Simulation summary

hydroxylated α-Al2O3(0001), with 15.3 bridging OH per nm², Al atom (in C2H6Al; bonded to 2 C, and to 2 O of the surface) of the adsorbed product of the step O-SiMe3* + AlMe3 → O-AlMe2* + SiMe4 (earlier: SiMe3(NMe2) binds at O-H and loses NMe2 as HNMe2), coverage 0.73 per nm² | PBEsol ΔSCF on r2SCAN+rVV10 geometries (remark: its lab check passed, but had no case like this; its calibration, in a metal, may not carry over; the product may have lower forms) | EB(Al 2p3/2) (adsorbate-free surface E_vac = 0, calibrated to one experimental line): 77.13 eV